{"compound": "LaSbTe(001) surface", "space_group": "#129", "method": "r²SCAN+D4", "E_surf [J/m²]": 0.4}
{"compound": "InTaO3(331) surface", "space_group": "#227", "system": "another cut", "method": "DFT-r2SCAN", "remark": "perhaps lowered by a distortion", "E_surf [J/m²]": 1.0}
{"compound": "NiRhBi4", "space_group": "P2/m", "system": "(100) surface, no spin", "method": "r²SCAN+rVV10", "E_surf [J/m²]": 0.9}
{"compound": "PbGe51(0001) surface", "space_group": "#146", "method": "DFT-r2SCAN", "E_surf [J/m²]": 0.9}